First-principles data

PBEsol ΔSCF on HSE06 geometries gives an Al atom (bonded to 4 N at 1.89 to 1.92 Å; 5.6 Å from the defect's centre; 3.9 Å into the Al0.25Ga0.75N from the interface at the N face (000-1) of Al0.25Ga0.75N) at interstitial H (charge +1; 5.1 Å into the Al0.25Ga0.75N from the interface at the N face (000-1) of Al0.25Ga0.75N) in a stack of Al0.25Ga0.75N with SiO2 films on its polar faces (remark: atoms' shifts narrowly missed their lab check; one small model of the interface; the frozen core made Al's shifts 12% off in test molecules) a final-state relaxation contribution to the Al 2p BE shift vs. the same atom with no defect of -0.02 eV.